DFT results

We ran PBEsol on Pt₄Ni in I4/m and found that its DOS near EF (about ±0.4 eV) is 1.557 states/eV per atom, its spin polarization near EF is -15.64 % and its max. atomic spin moment ms is 0.541 Bohr magnetons.
We ran r2SCAN on La₂GaSb₄ in P4̄m2 and found that its DOS near EF (about ±0.4 eV) is 0.293 states/eV per atom.
We ran r2SCAN-L on Sc₁₉SbGe₁₂ in P312 and found that its DOS near EF (about ±0.4 eV) is 0.638 states/eV per atom.
We ran r2SCAN on In substituting for Al in Ta2AuAl in P4/mmm (1 in 8) and found that its DOS near EF (about ±0.4 eV) is 0.529 states/eV per atom.
We ran WC on TiNbMoAl₂ in P1̄ and found that its DOS near EF (about ±0.4 eV) is 0.741 states/eV per atom.
We ran PBEsol on Nᵢ[0] in monoclinic V₆C₅ in C2/m (33-atom cell) and found that its DOS near EF (about ±0.4 eV) is 0.515 states/eV per atom.
We ran PBEsol on Mo₆BiSe₈ in R3̄ and found that its DOS near EF (about ±0.4 eV) is 0.419 states/eV per atom.
When Ti_{Sc} in Sc₂Zr₃N₄ in P3̄m1 (1 in 8) is calculated with PBEsol, the DOS near EF (about ±0.4 eV) is 0.407 states/eV per atom, the spin polarization near EF is -2.84 % and the max. atomic spin moment ms is 0.064 Bohr magnetons.
When vanadium incorporated on the Al sublattice in D03 Cu₃Al (1 in 8) is calculated with r2SCAN+rVV10, the DOS near EF (about ±0.4 eV) is 0.324 states/eV per atom, the spin polarization near EF is 15.92 % and the max. atomic spin moment ms is 2.232 Bohr magnetons.
When CrHfCN in P3m1 is calculated with MS-PBEl, the DOS near EF (about ±0.4 eV) is 0.228 states/eV per atom, the spin polarization near EF is 47.67 % and the max. atomic spin moment ms is 2.741 Bohr magnetons.
We ran SCAN+rVV10 on Hf₄Nb₂Al₃C₃ in C2/c and found that its DOS near EF (about ±0.4 eV) is 0.334 states/eV per atom.
We ran PBEsol on Co_{Ni}[0] in Co₂NiAl₃ in P3m1 (54-atom cell) and found that its DOS near EF (about ±0.4 eV) is 0.719 states/eV per atom, its spin polarization near EF is -35.39 %, its net μ_spin per cell is 21.66 Bohr magnetons and its max. atomic spin moment ms is 1.333 Bohr magnetons.